r2SCAN with spin–orbit coupling run on SnSbBS4 (P21, #4), free carriers (electrons) finished: Seebeck coefficient at 300 K (doping 1e+18 per cm³) = -494 μV/K, Seebeck coefficient at 300 K (doping 1e+19 per cm³) = -301 μV/K, Seebeck coefficient at 300 K (doping 1e+20 per cm³) = -135 μV/K, Seebeck coefficient at 300 K (doping 1e+21 per cm³) = -59 μV/K
r2SCAN with spin–orbit coupling run on LuAsSe (Pnma, #62), p-type carriers (remark: The undoped crystal's own electrons and holes change the coefficient by 10 μV/K or more up to 10¹⁹ per cm³ at 300 K, up to 10²⁰ at 600 K and up to 10²⁰ at 900 K, and the second set's often at heavier doping and lower temperature too. Those values, of which some even have their sign reversed, hang on the gap, and on giving electrons and holes the same relaxation time. r2SCAN usually makes a gap too narrow) finished: Seebeck coefficient at 300 K (doping 1e+18 per cm³) = -19 μV/K, Seebeck coefficient at 300 K (doping 1e+19 per cm³) = 94 μV/K, Seebeck coefficient at 300 K (doping 1e+20 per cm³) = 63 μV/K, Seebeck coefficient at 300 K (doping 1e+21 per cm³) = 42 μV/K
r2SCAN with spin–orbit coupling run on BaPd(PO4)2 (C2/m, #12), free carriers (electrons) (remark: The undoped crystal's own electrons and holes change the coefficient by 10 μV/K or more up to 10¹⁸ per cm³ at 900 K, and the second set's often at heavier doping and lower temperature too. Those values hang on the gap, and on giving electrons and holes the same relaxation time. r2SCAN usually makes a gap too narrow. HSE06 gives these bands a gap of 2.62 eV) finished: Seebeck coefficient at 300 K (doping 1e+18 per cm³) = -682 μV/K, Seebeck coefficient at 300 K (doping 1e+19 per cm³) = -484 μV/K, Seebeck coefficient at 300 K (doping 1e+20 per cm³) = -289 μV/K, Seebeck coefficient at 300 K (doping 1e+21 per cm³) = -116 μV/K
HSE06 with spin–orbit coupling run on Ba4AsPO (Cmcm, #63), free carriers (electrons) finished: Seebeck coefficient at 300 K (doping 1e+18 per cm³) = -350 μV/K, Seebeck coefficient at 300 K (doping 1e+19 per cm³) = -166 μV/K, Seebeck coefficient at 300 K (doping 1e+20 per cm³) = -50 μV/K